First-principles data

Compound  Space group  Case  Method  Theoretical VBM–CBM gap [eV]
tetragonal ordered Sc2Hf0.5Ti0.5In3  I4/mmm, #139  +2.25% biaxial strain in the (001) plane  HSE06  0.00